DFT results

With DFT-PBEsol, we obtain for M'-YTaO$_4$ [P2/c, no. 13] a mean bond length at the Ta site for 4-fold coordination of 1.930 Å.